Computed values

We ran HSE on Ge replacing Si ($\mathrm{Ge_{Si}}$) (next to 4 Si, 7 Ti and 1 V) in Ti$_7$VSi$_8$ (space group Pmmm, orthorhombic) (1 in every 16 substituted) and found that its DOS within ~0.4 eV of E$_F$ is 0.446 states/eV per atom.
We ran GGA-PBEsol on Cu$_2$ZnSnSeTe$_3$ (space group Cm, monoclinic) and found that its DOS within ~0.4 eV of E$_F$ is 0.164 states/eV per atom.
When a neutral Zr vacancy ($\mathrm{V_{Zr}}$) (site 2 of 2) in ScZr$_4$Se$_8$ (space group R$\bar{3}$m, rhombohedral) (calculated in a cell of 26 atoms) is calculated with GGA-PBEsol, the DOS within ~0.4 eV of E$_F$ is 0.385 states/eV per atom.
When TiPt$_3$Si$_6$ (space group P3m1, trigonal) is calculated with MS1, the DOS within ~0.4 eV of E$_F$ is 0.351 states/eV per atom.
When Au$_3$AgIn$_3$Sn (space group Pmm2, orthorhombic) is calculated with GGA-PBEsol, the DOS within ~0.4 eV of E$_F$ is 0.308 states/eV per atom.
We ran v2-sregTM on Zr$_4$VCN$_4$ (space group P1, triclinic) and found that its DOS within ~0.4 eV of E$_F$ is 0.401 states/eV per atom.
We ran SCAN+rVV10 on ZrIr6Al5 (space group Cmmm) and found that its DOS within ~0.4 eV of E$_F$ is 0.265 states/eV per atom.
When Mn replacing Ti ($\mathrm{Mn_{Ti}}$) (12-fold site) in Ti$_5$Te$_4$ (space group I4/m, tetragonal) (Mn doping level: 20%) is calculated with WC, the DOS within ~0.4 eV of E$_F$ is 0.757 states/eV per atom, the DOS spin polarization near E$_F$ is 8.46 %, the net spin magnetization integrated over the cell is 1.497 μ_B and the highest spin moment of any atom is 2.036 μ_B.
When La$_2$RuAgC (space group P4/mmm, tetragonal) is calculated with r²SCAN-L, the DOS within ~0.4 eV of E$_F$ is 0.530 states/eV per atom.
We ran DFT-LDA on NiAuCu2Zn4 (space group R-3m) and found that its DOS within ~0.4 eV of E$_F$ is 0.293 states/eV per atom.
We ran optB88-vdW on Hf$_7$TiSn$_4$ (space group C2/m, monoclinic) and found that its DOS within ~0.4 eV of E$_F$ is 0.706 states/eV per atom.
When Li replacing Pd ($\mathrm{Li_{Pd}}$) in Zr$_2$PdAl$_3$ (space group P6$_3$/mmc, hexagonal) (1 in every 6 substituted) is calculated with WC, the DOS within ~0.4 eV of E$_F$ is 0.850 states/eV per atom.
When C replacing N ($\mathrm{C_{N}}$) (site 1 of 4) in Hf$_3$Ti$_4$N$_7$ (space group R$\bar{3}$m, rhombohedral) (C doping level: 4.76%) is calculated with HSE, the DOS within ~0.4 eV of E$_F$ is 0.274 states/eV per atom.
When C replacing N ($\mathrm{C_{N}}$) (next to 3 Hf, 2 N and 3 Ti) in HfZrTiN$_3$ (space group P$\bar{6}$m2, hexagonal) (1 in every 24 substituted) is calculated with HSE12s, the DOS within ~0.4 eV of E$_F$ is 0.223 states/eV per atom.
We ran HSE on Zn replacing Al ($\mathrm{Zn_{Al}}$) in V$_2$Ir$_3$Al (space group P4/mmm, tetragonal) (1 in every 4 substituted) and found that its DOS within ~0.4 eV of E$_F$ is 0.593 states/eV per atom.
When a neutral Eu vacancy ($\mathrm{V_{Eu}}$) in EuB$_6$ (space group Pm$\bar{3}$m, cubic) (calculated in a cell of 28 atoms) is calculated with WC, the DOS within ~0.4 eV of E$_F$ is 0.505 states/eV per atom, the DOS spin polarization near E$_F$ is 78.02 %, the net spin magnetization integrated over the cell is 20.33 μ_B and the highest spin moment of any atom is 6.806 μ_B.
When SrAu10Al2 (space group P-1) is calculated with r²SCAN, the DOS within ~0.4 eV of E$_F$ is 0.264 states/eV per atom.
When a neutral Pd vacancy ($\mathrm{V_{Pd}}$) in Ti$_3$CoPd$_2$ (space group P4/mmm, tetragonal) (calculated in a cell of 24 atoms) is calculated with r²SCAN (remark: doubtful: it relaxed to a cell whose proportions differ from the given one's by over 8%), the DOS within ~0.4 eV of E$_F$ is 0.938 states/eV per atom, the DOS spin polarization near E$_F$ is 25.98 %, the net spin magnetization integrated over the cell is 8.29 μ_B and the highest spin moment of any atom is 1.465 μ_B.
We ran r²SCAN on Ta replacing Ti ($\mathrm{Ta_{Ti}}$) in TiV$_7$ (space group R$\bar{3}$m, rhombohedral) (1 in every 4 substituted) and found that its DOS within ~0.4 eV of E$_F$ is 1.558 states/eV per atom.
When Y$_2$Ni$_4$CuAs$_3$ (space group P$\bar{4}$m2, tetragonal) is calculated with r²SCAN, the DOS within ~0.4 eV of E$_F$ is 0.539 states/eV per atom.
We ran HSE on Au replacing Ni ($\mathrm{Au_{Ni}}$) in NiGa$_5$ (space group I4/mcm, tetragonal) (1 in every 4 substituted) (remark: doubtful) and found that its DOS within ~0.4 eV of E$_F$ is 0.187 states/eV per atom.
We ran r²SCAN-L on a neutral Sn antisite on the Yb site ($\mathrm{Sn_{Yb}}$) (11-fold site) in Yb$_2$Sn (space group P6$_3$/mmc, hexagonal) (calculated in a cell of 36 atoms) and found that its DOS within ~0.4 eV of E$_F$ is 0.186 states/eV per atom.
When Ni8AgCu4Sn3 (space group Pmmm) is calculated with vdW-DF3-opt2, the DOS within ~0.4 eV of E$_F$ is 0.474 states/eV per atom.
When a neutral Al vacancy (next to 5 Al, 4 Co and 4 Pt) in Co2PtNi2Al5 (space group P4mm) (40-atom cell) is calculated with r²SCAN+rVV10, the DOS within ~0.4 eV of E$_F$ is 0.395 states/eV per atom.